Computed values

With DFT-HSE06, we obtain for magnesium boron nitride (Mg<sub>3</sub>BN<sub>3</sub>) in P4/mmm a calculated lowest direct bandgap of 1.50 eV. Calculations on BeSb<sub>2</sub> in P4<sub>1</sub>2<sub>1</sub>2 with DFT-HSE06 yield a calculated lowest direct bandgap of 1.62 eV and a bandgap calculated with spin–orbit coupling (SOC) of 1.07 eV. With DFT-HSE06, we obtain for MgIr2Se4 in Fd-3m a calculated lowest direct bandgap of 1.91 eV. Calculations on Cu<sub>3</sub>Mg<sub>2</sub>SbO<sub>6</sub> in R-3c with DFT-HSE06 yield a calculated lowest direct bandgap of 2.53 eV. With DFT-HSE06, we obtain for Sb<sub>2</sub>PTe<sub>3</sub>I<sub>3</sub> in P31m a calculated lowest direct bandgap of 1.26 eV. Calculations on TlYS<sub>2</sub> in P6<sub>3</sub>/mmc with DFT-HSE06 yield a calculated lowest direct bandgap of 3.15 eV and a bandgap calculated with spin–orbit coupling (SOC) of 1.86 eV. Measurements on CdSe (hexagonal, P63mc) find a band gap of 1.74 eV. With DFT-HSE06, we obtain for CdSe in Pm-3n a calculated lowest direct bandgap of 1.63 eV. Calculations on MgPtO<sub>3</sub> in P2<sub>1</sub>/c with DFT-HSE06 yield a calculated lowest direct bandgap of 3.58 eV.